Simulation summary

| compound | case | theory | remark | result |
|---|---|---|---|---|
| OH-terminated α-cristobalite SiO2(101) with 4.9 single Si-OH groups per nm² | band of the symmetric N-C stretch of CH3 bonded to N (2 modes per cell) at the reacting site after the step O-Mo(NMe2)3* → O-MoH(NMe2)2* + MeN=CH2 (earlier: Mo(NMe2)4 binds at O-H and loses NMe2 as HNMe2), simulation cell of 1.6 nm² | r2SCAN+rVV10 | not checked against measurements; the product may have lower forms | IR intensity per cell with the field normal to the surface 85 km/mol |
| H-covered Si(001)-2×1 | band of the bend of SiH bonded to three Si (4 modes per cell) at the reacting site after the step H* + H* → H2(g) (with one atom from each of two neighbouring top atoms that aren't dimerised (SiH-H and SiH-H); each site atom also has an outer H), 2.4 nm² cell | r2SCAN+rVV10 | not checked against measurements; the product may have lower forms | IR intensity per cell with the field normal to the surface 0.4 km/mol |
| β-Si3N4(0001) with 6.0 NH2/nm² and 6.0 NH/nm² | band of the N-H stretch of weakly hydrogen-bonded NH bonded to two Si (2 modes per cell) at the reacting site before the step Ru(dmbd)(CO)3 → Ru(dmbd)(CO)2* + CO (dmbd = 2,3-dimethylbutadiene), simulation cell of 1.5 nm² | DFT-PBEsol | not checked against measurements | IR intensity per cell with the field normal to the surface 37 km/mol |
| OH-covered monoclinic HfO2(-111) (2.3 terminal OH nm⁻², 2.3 bridging OH nm⁻²) | band of the bend of OH bonded to two Hf (the lower in wavenumber of 2 such; 3 modes per cell) at the reacting site before the step O-H* + TiCl4 → O-TiCl3* + HCl, simulation cell of 1.3 nm² | DFT-PBEsol | not checked against measurements; rough, from few k-points | sum of the two in-plane components of the infrared intensity per cell 400 km/mol |
| amorphous InGaZnO4 with 6.9 OH per nm² | band of the twist of SiH2 bonded to N and O (mixed with the C-C stretch of CH3 bonded to C; one mode per cell) at the reacting site before the step O-H* + O-SiH2(NHtBu)* → (O)2SiH2* + tBuNH2 (earlier: SiH2(NHtBu)2 binds at O-H and loses NHtBu as tBuNH2), 1.2 nm² cell | rev-vdW-DF2 | not checked against measurements; one small patch, and a learned potential made the glass | IR intensity per cell with the field normal to the surface 0.0 km/mol |